Computed values

We ran HISS on a (100)-oriented Hf3NiGe2 surface (Pnma, no. 62) (film thickness 10.6 Å) and found that its electronic DOS in a window of about ±0.2 eV centered on the Fermi energy is 0.363 states/eV per atom.

We ran N12 on a (10-10)-oriented YTaN2 surface (R-3m, no. 166) (film thickness 4.6 Å) and found that its electronic DOS in a window of about ±0.2 eV centered on the Fermi energy is 0.335 states/eV per atom.

We ran GGA-PBEsol on a (100)-oriented LaPdNiGe2 surface (P4/nmm, no. 129) (film thickness 6.3 Å) and found that its electronic DOS in a window of about ±0.2 eV centered on the Fermi energy is 0.768 states/eV per atom.

When the (110) surface of Y2ZnAl (Fm-3m) (5.0 Å film) is calculated with r²SCAN+D3(BJ)-ATM+SOC, the electronic DOS in a window of about ±0.2 eV centered on the Fermi energy is 0.951 states/eV per atom.

We ran GGA-PBEsol on Ti3Nb3Ge2Si (P-62m) and found that its electronic DOS in a window of about ±0.2 eV centered on the Fermi energy is 0.774 states/eV per atom, its Hill shear modulus is 89.23 GPa, its polycrystalline Young's modulus (Hill) is 228.9 GPa, its stiffness matrix element C11 is 289.0 GPa, its stiffness matrix element C12 is 118.0 GPa and its stiffness matrix element C13 is 128.7 GPa.

When a (110)-oriented film of Sr2Au2Bi (about 14 Å thick, orientation given in the ordered crystal's axes, with lanthanum in place of the outermost strontium) is calculated with GGA-PBEsol, the electronic DOS in a window of about ±0.2 eV centered on the Fermi energy is 0.492 states/eV per atom.

When a (101)-oriented Rh5Pd surface (P4/mmm, no. 123) (film thickness 10.4 Å) is calculated with HSE, the electronic DOS in a window of about ±0.2 eV centered on the Fermi energy is 0.919 states/eV per atom.

When a (010)-oriented MgPdF4 surface (Cmmm, no. 65) (film thickness 13.3 Å) is calculated with HSE, the electronic DOS in a window of about ±0.2 eV centered on the Fermi energy is 0.270 states/eV per atom.

When VMo2 (P21/m, no. 11) is calculated with r²SCAN, the electronic DOS in a window of about ±0.2 eV centered on the Fermi energy is 0.596 states/eV per atom.

We ran GGA-PBEsol on a (11-20)-oriented MgV4AlC2 surface (P-6m2, no. 187) (film thickness 7.3 Å) and found that its electronic DOS in a window of about ±0.2 eV centered on the Fermi energy is 0.840 states/eV per atom.

We ran r²SCAN on a (10-10)-oriented film of MgZrAl (about 14 Å thick, orientation given in the ordered crystal's axes, with silicon in place of the outermost aluminum) (remark: doubtful: the average over energy may be far from the value at the Fermi level itself, and can even change the other way) and found that its electronic DOS in a window of about ±0.2 eV centered on the Fermi energy is 0.580 states/eV per atom.

When a (110) film of MgLaNiAl (about 8 Å thick (on the ordered crystal's own axes)) is calculated with HSE, the electronic DOS in a window of about ±0.2 eV centered on the Fermi energy is 0.495 states/eV per atom.

When the (001) surface of Ag3Te2 (P-421m) (20.5 Å film) is calculated with r²SCAN, the electronic DOS in a window of about ±0.2 eV centered on the Fermi energy is 0.708 states/eV per atom.

When a (101)-oriented Ta4GeSi surface (P4/mcc, no. 124) (film thickness 3.9 Å) is calculated with r²SCAN, the electronic DOS in a window of about ±0.2 eV centered on the Fermi energy is 0.768 states/eV per atom.

We ran r²SCAN on a (11-20)-oriented Co2Cu3Al2 surface (R3m, no. 160) (film thickness 6.5 Å) and found that its electronic DOS in a window of about ±0.2 eV centered on the Fermi energy is 0.435 states/eV per atom and its largest atomic spin magnetic moment is 2.107 μB.

We ran HSE on a (10-10)-oriented BaIrRh2In4 surface (R-3m, no. 166) (film thickness 5.2 Å) and found that its electronic DOS in a window of about ±0.2 eV centered on the Fermi energy is 0.338 states/eV per atom.

When a sheet of WSnS2Te2 (Cm) (2 layers) is calculated with HSE, the electronic DOS in a window of about ±0.2 eV centered on the Fermi energy is 0.276 states/eV per atom.

We ran SCAN+rVV10 on a (010)-oriented CaGa4 surface (C2/m, no. 12) (film thickness 12.1 Å) and found that its electronic DOS in a window of about ±0.2 eV centered on the Fermi energy is 0.359 states/eV per atom.

When Ta3V2C5 (I4/mmm) is calculated with HSE, the electronic DOS in a window of about ±0.2 eV centered on the Fermi energy is 0.395 states/eV per atom.

We ran HSE on the (110) surface of RhPt (I41/amd) (8.2 Å film) and found that its electronic DOS in a window of about ±0.2 eV centered on the Fermi energy is 1.058 states/eV per atom.

We ran r²SCAN+SOC on the (110) surface of CaPtPdIn (F-43m) (9.4 Å film) and found that its electronic DOS in a window of about ±0.2 eV centered on the Fermi energy is 0.329 states/eV per atom.

When the (110) surface of RhPt2Al3 (P4/mmm) (6.2 Å film) is calculated with HSE, the electronic DOS in a window of about ±0.2 eV centered on the Fermi energy is 0.335 states/eV per atom.

When the (11-20) surface of GdAl2Si2 (P-3m1) (4.2 Å film) is calculated with r²SCAN+SOC, the electronic DOS in a window of about ±0.2 eV centered on the Fermi energy is 0.392 states/eV per atom, the largest atomic spin magnetic moment is 6.819 μB and the maximum absolute m_orb over all atomic sites is 0.006 μB.

We ran HSE on a (10-10)-oriented Ti2Ru3Ga surface (P-3m1, no. 164) (film thickness 7.4 Å) and found that its electronic DOS in a window of about ±0.2 eV centered on the Fermi energy is 0.343 states/eV per atom.